DFT results

Q: What does PBE give for hexagonal GeSb<sub>4</sub>Te<sub>7</sub> in P-3m1 (remark: doubtful: the gap is so narrow that the bands may be crossed or inverted)?
A: The calculated VBM–CBM gap is 0.12 eV.
As measured, GeSb4Te7 (amorphous) has an optical gap of 0.5 eV (film, optical transmission).

Q: What does GW (G₀W₀@PBE) give for cubic CsO<sub>4</sub>Cl in F-43m?
A: The calculated VBM–CBM gap is 8.54 eV.

Task: estimate the mBJ result for SnS<sub>2</sub>O<sub>6</sub> in Pa-3 (on the lattice of SnSe2O6).
Answer: calculated VBM–CBM gap 3.23 eV

Q: What does PBE give for monoclinic Y<sub>2</sub>O<sub>3</sub> in C2/m?
A: The calculated VBM–CBM gap is 4.03 eV.
In the lab, Y2O3 (Ia-3) shows a band gap of 5.6 eV (approximate).